{"formula": "a-SiO₂ slab with 4.1 surface OH per nm²", "case": "tetrakis(tert-butoxo)hafnium adsorbed on a full inhibitor layer of trimethoxy(propyl)silane (bound by Si(nPr)(OMe)3 + H* → SiC5H13O2* + CH4O; 2.8 per nm²), less one molecule per cell,, cell footprint 1.45 nm²", "xc": "rev-vdW-DF2//r2SCAN+rVV10", "remark": "not checked against measurements; crowded by its periodic images; one patch of a glass that a learned potential made; the slab has a lower form", "ΔE_ads for the molecularly adsorbed state (negative = stable) [eV]": -0.89}
{"formula": "amorphous Al2O3 with 7.2 OH per nm²", "case": "trimethylindium adsorbed, 1.11 nm² cell", "xc": "r2SCAN+rVV10", "remark": "not checked against measurements; includes a surface proton's move; one patch of a glass that a learned potential made; the slab has a lower form", "ΔE_ads for the molecularly adsorbed state (negative = stable) [eV]": -1.33}
{"formula": "W(110) (clean surface)", "case": "(cyclopentadienyl)tris(dimethylamido)hafnium adsorbed on a full inhibitor layer of diethyl sulfide (bound by Et2S → C2H5S* + C2H5*; 2.7 per nm²), cell footprint 1.48 nm²", "xc": "optB88-vdW//r2SCAN+rVV10", "remark": "not checked against measurements", "ΔE_ads for the molecularly adsorbed state (negative = stable) [eV]": -0.94}
{"formula": "bare TiN(100) surface", "case": "bis(ethylbenzene)molybdenum adsorbed on a full inhibitor layer of ethanol (bound by EtOH → C2H5O* + ½ H2; 6.7 per nm²), cell footprint 1.78 nm²", "xc": "rev-vdW-DF2//r2SCAN+rVV10", "remark": "not checked against measurements; its electronic state is in doubt", "ΔE_ads for the molecularly adsorbed state (negative = stable) [eV]": -0.60}
{"formula": "amorphous Si₃N₄ with 4.3 NH₂ and 4.3 NH per 100 Å² of surface", "case": "H2O adsorbed on a full inhibitor layer of pivalic acid (bound by tBuCOOH + NH2* → C5H9O2* + NH3; 3.4 per nm²), cell footprint 1.16 nm²", "xc": "optB88-vdW//r2SCAN+rVV10", "remark": "r2SCAN+rVV10 missed its lab check on layers' densities and losses; one patch of a glass that a learned potential made; the slab has a lower form", "ΔE_ads for the molecularly adsorbed state (negative = stable) [eV]": -0.41}
{"formula": "a-HfO₂ slab with 6.7 surface OH per nm²", "case": "(cyclopentadienyl)tris(dimethylamido)hafnium adsorbed on a full inhibitor layer of hexafluoroacetylacetone (enol) (bound by Hhfac + OH* → C5HO2F6* + H2O; 2.5 per nm²), less one molecule per cell,, cell footprint 1.19 nm²", "xc": "optB88-vdW//r2SCAN+rVV10", "remark": "not checked against measurements; one patch of a glass that a learned potential made; the reference layer relaxed to a lower form", "ΔE_ads for the molecularly adsorbed state (negative = stable) [eV]": -1.32}
{"formula": "bare Ru(0001)", "case": "iodoethane adsorbed, 1.01 nm² cell", "xc": "optB88-vdW//r2SCAN+rVV10", "remark": "not checked against measurements", "ΔE_ads for the molecularly adsorbed state (negative = stable) [eV]": -1.37}
{"formula": "Cu(111) (clean surface)", "case": "HfCl4 adsorbed on a full inhibitor layer of 1,3-dimethylimidazol-2-ylidene (bound by IMe → C5H7N2* + ½ H2; 3.4 per nm²), cell footprint 1.48 nm²", "xc": "r2SCAN+rVV10", "remark": "not checked against measurements; the adsorbed precursor has a lower state, perhaps behind a barrier", "ΔE_ads for the molecularly adsorbed state (negative = stable) [eV]": -0.76}
{"formula": "Mo(110) (clean surface)", "case": "H2 adsorbed on a full inhibitor layer of acetylacetone (enol) (bound by Hacac → C5H7O2* + ½ H2; 3.3 per nm²), cell footprint 1.54 nm²", "xc": "RPBE//r2SCAN+rVV10", "remark": "r2SCAN+rVV10 missed its lab check on layers' densities and losses", "ΔE_ads for the molecularly adsorbed state (negative = stable) [eV]": 0.04}